First-principles data

At the ωB97M-V//ωB97X-D3(BJ) level, gaseous Mg(CF3)2 (name: bis(trifluoromethyl)magnesium) (remark: not checked against measurements) shows a vertical IP of 10.66 eV, an IP_ad (cation rearranges during geometry optimization) of 9.44 eV, a vertical EA of 0.33 eV, an adiabatic electron affinity of 1.28 eV and an E(neutral) − E(anion) at the anion's equilibrium geometry of 2.00 eV.
According to PBEsol ΔSCF on r²SCAN+rVV10 geometries, an O atom (in C5HF6O2, which has no bond to the surface; bonded to C; accepting an H bond from N; one of 2 alike) of reacted hexafluoroacetylacetone (enol) (split into C5HF6O2 (with no bond to the surface) and H (on N)) on AlN(0001) slab with a mixed top termination of 75% Al–NH2 and 25% Al–NH3 (coverage 1.00 per nm²) (remark: its lab check passed, but had no case like this; the slab has an unscreened polarization field; the slab's own field lowers the top's lines by roughly 0.55 eV against the substrate's; other products may be lower) has a BE(O 1s) relative to E_vac of the surface prior to adsorption (single-line experimental calibration) of 535.01 eV.
At the rev-vdW-DF2//r²SCAN+rVV10 level, the reaction Hf(NMe2)4 → C8H23HfN4* + H* (by C-H scission; Hf(NMe2)4 = tetrakis(dimethylamido)hafnium) at a full inhibitor layer of butanethiol (bound by BuSH → C4H9S* + ½ H2; 5.4 per nm²), less one molecule per cell, on clean Pt(111) (1.67 nm² cell) (remark: not checked against measurements; an unconfirmed saddle) shows an ETS − E(separated reactants) of 1.28 eV, an activation barrier from the adsorbed state of 1.97 eV and a change in transition-state energy due to the inhibitor (inhibited − uninhibited, most favorable site on each) of 4.04 eV.
According to PBEsol (partly with r²SCAN force constants) + T-matrix and Boltzmann transport, a P_B center in c-BN (charge +1, 1 unpaired electron, no free-carrier scattering) (remark: the same calculation in r2SCAN missed its lab check on dopants that give free carriers; the defect's scattering is probably a little low; leaves out scattering by the defect's spin or reorientation) has a kL (300 K, defect conc. 1e17 cm⁻³) of 867 W m-1 K-1, a κL at 300 K with 1 × 10¹⁸ defects/cm³ of 853 W m-1 K-1, a κL at 300 K with 1 × 10¹⁹ defects/cm³ of 754 W m-1 K-1, a κ_latt(300 K) at a defect concentration of 1×10²⁰ cm⁻³ of 465 W m-1 K-1 and a phonon heat conductivity for 1 × 10²¹ defects per cubic centimeter at 300 K of 200 W m-1 K-1.
According to r²SCAN+rVV10//rev-vdW-DF2, the reaction Al(CH3CH(CH2)CH3)2(Cp)* → Al(CH3CH(CH2)CH3)(Cp)* + CH3CH(CH2)CH3* on Al-terminated RuAl(100) (remark: the same calculation in rev-vdW-DF2 missed its lab check) has a forward barrier Ea,fwd, referenced to the adsorbed reactant of 0.83 eV and an apparent activation energy relative to the gas-phase reactant of -0.96 eV.
At the ωB97X-D3(BJ) level, gaseous HfCp2Me2⁺ (doublet, cation of: bis(cyclopentadienyl)dimethylhafnium) shows a highest Hirshfeld spin population on one cyclopentadienyl ligand of 0.03, a minimum stockholder (Hirshfeld) spin population summed over the atoms of one methyl ligand of 0.00 and a highest Hirshfeld spin population among the methyl ligands of 0.81.
According to r²SCAN+rVV10, a free-standing (111) film of 8 cation layers cut from monoclinic (P21/c) HfO2 (with 4 H2O taken up on each face per 49 Å² cell) (remark: not checked against measurements) has a mean metal–ligand bond distance ⟨d⟩ in metal layer 1 numbered from the surface and averaged over the two faces of 2.128 angstrom, a mean metal–ligand bond distance ⟨d⟩ in metal layer 2 numbered from the surface and averaged over the two faces of 2.123 angstrom, a mean metal–ligand bond distance ⟨d⟩ in metal layer 3 numbered from the surface and averaged over the two faces of 2.125 angstrom and a mean metal–ligand bond distance ⟨d⟩ in metal layer 4 numbered from the surface and averaged over the two faces of 2.125 angstrom.
According to optB88-vdW//rev-vdW-DF2, the reaction SiC* → C* + Si* on Al/Co-terminated CoAl(110) (remark: the same calculation in rev-vdW-DF2 missed its lab check) has a forward barrier Ea,fwd, referenced to the adsorbed reactant of 0.42 eV.
According to r²SCAN-D4//ωB97X-D3(BJ), gaseous OsCl (name: osmium monochloride) (remark: not checked against measurements; includes a large, rough spin-orbit shift) has a vertical IP of 8.65 eV, an adiabatic ionization energy of 8.63 eV, a vertical EA of 1.58 eV and an adiabatic electron affinity of 1.77 eV.
According to harmonic transition-state theory on RPBE//rev-vdW-DF2, the reaction Si3H8* + I* → SiH3SiH2SiH2* + HI* on Si-terminated TaSi2(10-12) (remark: only an estimate, as no saddle converged) has a log₁₀(k_−1/s⁻¹), reverse step, per site with θ = 1 for each reacting adsorbate, T = 300 °C of 7.4.
According to B3LYP-D4/C-PCM, the second transition state in the aqueous cleavage of the Si-Si bond of Si(OH)3-SiH2OH (a cluster model of silicon) by HF2⁻ (3 further explicit waters, etchant at 1 mol/L, associative path; at this point: Si-Si breaks) has a Si–Si distance to the leaving group of 3.091 angstrom and a magnitude of the unstable-mode frequency of 136 cm⁻¹.
At the PBEsol with a finer k-mesh on r²SCAN+rVV10 geometries level, wurtzite Al0.75Sc0.25N(0001) sandwiched between short-circuited Ti-terminated TiB2(0001) electrodes (8 cation planes thick, ordered alloy with zigzag chains of the rarer cation, AlB2-type TiB2 strained to fit the film, abrupt single-domain model) (remark: the same calculation in r2SCAN+rVV10 missed its lab check; the electrode is strained by up to 6.8%; includes any change in the interface's bonding) shows an electron barrier with polarization pointing away from the electrode minus that with it pointing toward the electrode of -0.37 eV.